Calculated properties

crystal	case	method	remark	μ(Mn solute) [μ_B]
manganese replacing aluminum at a Σ9 (221)/[1-10] symmetrical tilt grain boundary in NiAl with the CsCl structure	4.06 at/nm² of solute	DFT-PBEsol	a lower structure may exist	3.15
Mn substituting for Ti at the (131) twin boundary in C54 TiSi2	1.37 solute atoms per nm², with a the shortest axis and c the longest	DFT-r2SCAN	the functionals differ on the solute's moment	2.15
Mn at the Σ5 (310)[001] symmetric tilt grain boundary in fcc Ir	substituting for Ir, 1.07 solute atoms per nm²	DFT-PBEsol	-	3.48